Simulation summary

[r2SCAN meta-GGA] Y3Cu4Zn4 [Immm]: volume-normalised absorption cross-section of a small spherical particle in water over 400–700 nm = 22 μm²/μm³, volume-normalised absorption cross-section of a small spherical particle in water over 700–1350 nm = 4.0 μm²/μm³
[r2SCAN meta-GGA] PtAg [P-6m2]: ε2 at 3 eV excluding the intraband (Drude) term = 11, ε2 at 5 eV excluding the intraband (Drude) term = 5.6
[r2SCAN meta-GGA] MnFe4IrSi2 [P-4m2]: ε1 at 633 nm = 2.2, imaginary dielectric function ε2(633 nm) = 22
[r2SCAN+U] MgV2O4 [P1]: hole mass 8° off the a-axis = 9.1 m₀, effective hole mass at 9 degrees from the direction perpendicular to the a–c plane = 16 m₀